DFT results

When a neutral Si antisite on the Ti site (Si_Ti) in Ti2Si3C5 (space group Imm2, No. 44) (50-atom supercell, elemental reference states) is calculated with r²SCAN+rVV10 (remark: doubtful: it includes the strain energy of another functional's geometry), the formation energy is 0.20 eV.

We ran HSE06 on a neutral Sc interstitial in Sc3As2Te (space group I4/mmm) (30-atom cell, from the pure elements) (remark: doubtful: it includes the strain energy of another functional's geometry) and found that its formation energy is 3.86 eV.

When a neutral Ir vacancy in Ba2Ir2SnSi (space group P4mm) (24-atom cell, from the pure elements) is calculated with HSE06 (remark: doubtful: it includes the strain energy of another functional's geometry), the formation energy is 1.36 eV.

When the neutral Si vacancy (V_Si) (site 5 of 5) in SnSi5C4Ge2 (space group Pmm2, No. 25) (48-atom supercell, elemental reference states) is calculated with r2SCAN, the formation energy is -1.21 eV.

We ran HSE06 on a neutral He interstitial in LiRuF6 (space group P312) (24-atom cell, from the pure elements) (remark: doubtful: it includes the strain energy of another functional's geometry) and found that its formation energy is 0.69 eV.

When the neutral Al vacancy (V_Al) in Ba2MgAl2As4 (space group C2/m, No. 12) (36-atom supercell, elemental reference states) is calculated with HSE06 (remark: doubtful: it includes the strain energy of another functional's geometry), the formation energy is 2.38 eV.

We ran PBEsol on the neutral O vacancy (V_O) (site 1 of 7) in Ba2Zr6O13 (space group C2/m, No. 12) (42-atom supercell, elemental reference states) and found that its formation energy is 5.84 eV.

When a neutral N antisite on the C site (N_C) in MnC2N2S2 (space group P-1, No. 2) (28-atom supercell, elemental reference states) is calculated with rev-vdW-DF2, the formation energy is 0.00 eV.